{"compound": "monoclinic F4 O2 P1 Sb1", "space_group": "C2, No. 5", "method": "r²SCAN+D4", "V/N [Å3/atom]": 15.0}